Cu₂O(100) with a bridging OH density of 5.6 nm⁻², as a model of the native oxide on Cu, tricarbonyl(trimethylenemethane)ruthenium adsorbed on a full inhibitor layer of acetylacetone (enol) (bound by Hacac + OH* → C5H7O2* + H2O; 2.8 per nm²), less one molecule per cell,, 1.43 nm² cell by transition-state theory on HSE06-D3(BJ)//r2SCAN+rVV10 (remark: not checked against measurements; with estimated vibrations) -> Arrhenius activation energy of molecular desorption at 250 °C 0.59 eV, log10 of the rate constant for non-dissociative desorption in s⁻¹ at 150 °C 10.5, log10 of the rate constant for non-dissociative desorption in s⁻¹ at 250 °C 11.8, log10 of the rate constant for non-dissociative desorption in s⁻¹ at 350 °C 12.7
hydrogenated amorphous silicon carbide (SiC:H) with 42% H (modelled as Si40C44H60), one Ne atom, at one cell's lowest site, centred 2.41 Å from the nearest atom of the undisturbed glass, closest contact Ne to H 2.45 Å by r2SCAN on r2SCAN+rVV10 geometries (remark: not checked against measurements; the glass is a bond-switching model) -> dissolution energy (referenced to the free gas, negative if favorable) -0.04 eV
Ta4N5 [I4/m], interstitial Ag by optB86b-vdW on r2SCAN geometries (remark: not checked against measurements) -> Ag defect formation energy (reference: elemental bulk Ag) 4.33 eV
normal O site near the interface of an amorphous Al₂O₃ film on amorphous InGa₃Zn₂O₈, 0.7 Å into the amorphous Al2O3 from interface 1, total charge +1, reaction: O-H → H on another O, sought towards the channel's middle by HSE06 + transition-state theory with a kT/h prefactor (remark: one path at one site in one model; the reactants have a lower arrangement; not checked against measurements) -> log10(kf/s⁻¹) with zero-point energy correction at 125 °C 9.9, log10(kf/s⁻¹) with zero-point energy correction at 400 °C 11.4
gas-phase ion-pair dissociation e⁻ + CH₂(SiCl₃)₂ → SiCl₃CH₂SiCl₂⁺ (rearranged) + Cl⁻ + e⁻, parent molecule: bis(trichlorosilyl)methane by PBE0-D3(BJ)//ωB97X-D3(BJ) (remark: not checked against measurements) -> thermochemical threshold Eth(0 K) 7.84 eV
w-AlN, P_Al, charge +1, spin 1/2, about Cs symmetry, nucleus: Al with 4 N at 1.87 to 1.98 Å, 2.86 Å from the atom with the most spin, mean of 2 alike by PBEsol on HSE06 geometries (remark: this charge is never the stable one) -> ²⁷Al quadrupolar coupling constant 4.92 MHz, N↑ − N↓ in the atom's Voronoi cell 0.046 electrons
transition structure for Ru(SiH₂Cl)Cl(CO)₄ formation from Ru(CO)₄ and SiH₂Cl₂ by gas-phase oxidative addition, singlet path by ωB97X-D3(BJ) -> imaginary frequency magnitude 134 cm-1, Hirshfeld fragment charge (first reactant) 0.21 e
reaction of H₃O⁺(aq) with the SiCN model cluster Si(CH₂SiH₃)(OH)₂-NHSiH₃ that hydrolyzes the Si–N bond, 3 further explicit waters, etchant at 1 mol/L, an alternative to the lowest path found, associative path by r2SCAN-D4/SMD//B3LYP-D4 (remark: this method missed its lab check; ωB97M-V's Si-N barriers are far below those from measured etch rates) -> Δ‡G at 25 °C (greatest increase from the reactants or any preceding local minimum) 41.4 kJ mol⁻¹
Cu(100) + 3.9 F nm⁻² (terrace), etch step *CuF + *F → CuF2(g) (the Cu is an adatom, and takes F from the terrace), 1.01 nm² cell by r2SCAN+rVV10 (remark: not checked against measurements; a higher saddle may lie on the way; the open-shell product is less sure) -> overall barrier including desorption (largest rise from any state to a later one) 3.42 eV
an isolated pair of neutral B and Bi atoms, lowest electronic state found, head-on collision, by centre-of-mass energy by scalar-relativistic CCSD(T) (remark: not checked against measurements) -> distance of closest approach at 300 eV 0.658 Å, distance of closest approach at 1000 eV 0.4425 Å
rutile TiO2 with 1 B for Ti and 1 Ta for Ti in 8 formula units, lowest arrangement found, stress-free, space group P1, the ideal rutile cell's axes a ≤ b by GGA-PBEsol (remark: the same calculation in PBEsol on the r2SCAN+rVV10 structure missed its lab check) -> high-frequency dielectric constant along a 6.06, electronic dielectric constant ε∞ along b 6.27, high-frequency relative permittivity parallel to the c axis 7.20
amorphous HfO2 with 6.7 OH per nm², reaction C4H4N* + H* → pyrrole at a full inhibitor layer of pyrrole (bound by pyrrole + OH* → C4H4N* + H2O; 3.3 per nm²), 1.19 nm² cell by ωB97M-V//r2SCAN+rVV10 (remark: r2SCAN+rVV10 missed its lab check on layers' densities and losses; one patch of a glass that a learned potential made) -> Ea 0.72 eV, reaction energy to the adsorbed products 0.36 eV, E_rxn, separated final state 1.14 eV, reaction energy for desorption of the gaseous product 0.78 eV
CH2CNCH2 adsorbed on Al/Rh-terminated RhAl(110) by rev-vdW-DF2 -> d_max(C-N) within the adsorbate 1.47 Å
rutile cell of 8 TiO₂ formula units with 2 Ti replaced with Al and 1 O atom removed, lowest arrangement found, (110) film clamped to the lattice of IrO2, space group Cm, the ideal rutile cell's axes a ≤ b by PBEsol on r2SCAN+rVV10 geometries (remark: not checked against measurements) -> mean Born effective charge Z*aa of O -2.58 e, ⟨Z*bb⟩ of O -2.58 e, average dynamical effective charge of oxygen in the c direction -2.75 e
AlNi [#221], surface step with line direction [1-10] on the (110) plane, unreconstructed, one layer high, from the vicinal (5 5 -1) surface with terraces 14.3 Å wide, second lowest-energy edge termination in PBEsol at midway chemical potentials, whose least coordinated atom is Ni with 7 neighbours, with 0.5 fewer Al atoms per period than the crystal and its terraces would have by LDA on rescaled PBEsol geometries (remark: such dipoles came out smaller than the few measured ones) -> step-edge dipole p_step per unit cell along the step (positive if the work function drops) 0.105 D
B4 Al₀.₈₃Sc₀.₁₇N with 2.08% cation deficiency and 2.08% nitrogen deficiency in the form of charge-compensating vacancies, stress-free, one quasi-random Al39Sc8N47 cell by HSE -> cell parameter a 3.187 Å, c-axis lattice parameter 4.995 Å
O(2×1)/Mo(110) with threefold-hollow adsorption at θ_O = 0.5, C atom (in C8H8O2Ru; bonded to O and Ru) of reacted tricarbonyl(1,3-cyclohexadiene)ruthenium (split into C8H8O2Ru (on Mo and O) and CO (on Mo)), coverage 0.89 per nm² by r2SCAN on r2SCAN+rVV10 geometries (remark: other products may be lower) -> initial-state Bader charge of C (no core hole) 0.96 e, Bader charge on C in the core-hole state, including the charge of the hole 0.30 e, screening electrons gained by the adsorbate with the core hole (Bader count, which overstates charge transfer) 0.91
TaAl₃ [#139], Ta lattice sites left vacant at random, D022 structure, 6.2 per 100 lattice sites, or 25% of the Ta sites, atoms at rest, averaged over directions by r2SCAN + Kubo-Greenwood on PBEsol geometries (remark: not checked against measurements; the true value may be far higher, owing to localization; may be somewhat high, as the method gives the perfect crystal a resistivity too; the host has few or slow carriers, so it may be off severalfold; spin-orbit coupling, which is left out, would probably raise it) -> ρ0 303 μΩ cm, ratio of residual resistivity ρ0 to defect content 48 μΩ cm per % of sites
Pd₂Si [#189], Si randomly substituted for Pd, 3.2 per 100 lattice sites, or 5% of the Pd sites by GGA-PBEsol (remark: a cell changed shape, which a film might not allow) -> minimum interatomic distance r_min for Si-Si pairs 2.35 Å, minimum Si–Pd nearest-neighbor distance 2.32 Å, minimum interatomic distance r_min for Pd-Pd pairs 2.72 Å
RuAl(110) with 1.0 fluorine atoms per square nanometre on the terrace, etch step *AlF2 + *F → AlF3(g) (the Al is an adatom, and takes F from the terrace), 1.00 nm² cell by r2SCAN+rVV10 (remark: not checked against measurements; r2SCAN+rVV10's magnetism here may be an artefact) -> energy of reaction with the products at infinite separation 1.48 eV, reaction energy to the adsorbed products, before desorption -0.37 eV, desorption energy of the gaseous reaction product 1.85 eV, reaction energy to the most stable adsorbed product state found -0.43 eV, ΔE_des of the volatile product from its most stable adsorbed configuration located 1.91 eV
F/Si(100)-(2×1) with F-Si-Si-F dimers, etch step (*Si)CF3 + HF(g) → *SiF + CHF3(g) (HF breaking the last C-Si back bond; once the site has reacted with 2 F2; C in place of the reacting Si atom), 1.18 nm² cell by HSE06-D3(BJ)//r2SCAN+rVV10 with a ωB97M-V cluster correction (remark: not checked against measurements) -> reactant adsorption energy (negative if bound) -0.26 eV
α-cristobalite SiO2(101) with 4.9 single silanols per nm², O atom (in a molecule with no bond to the surface; bonded to H and C; donating an H bond to O) of intact adsorbed acetic acid, coverage 0.61 per nm² by r2SCAN ΔSCF on r2SCAN+rVV10 geometries (remark: its lab check passed, but had no case like this) -> O 1s core ionization energy (relative to the vacuum level of the surface with no adsorbate, calibrated using one experimental peak) 539.68 eV, O 1s CLS relative to the substrate component 1.71 eV, initial-state contribution to the O 1s core-level shift relative to the substrate peak 1.23 eV, screening component of the substrate-referenced oxygen 1s binding-energy shift 0.48 eV
elementary step cyclo[C(C(C)(CH₂))CH(O)CHC(C)CHCH]* + O* -> cyclo[C(C(C)(CH₂))CH(O)CC(C)CHCH]* + OH* on the Ru(0001) surface by optB88-vdW//rev-vdW-DF2 (remark: the same calculation in rev-vdW-DF2 missed its lab check) -> activation energy relative to the separately adsorbed reactants 2.21 eV
a free-standing (010) film of 6 cation layers cut from monoclinic (P21/c) ZrO2, with 2 HF taken up on each face per 27 Å² cell by r2SCAN+rVV10 (remark: not checked against measurements) -> layer-averaged cation Bader charge (cation layer 1 from the surface, mean of top and bottom) 2.73 e, layer-averaged cation Bader charge (cation layer 2 from the surface, mean of top and bottom) 2.67 e, layer-averaged cation Bader charge (cation layer 3 from the surface, mean of top and bottom) 2.67 e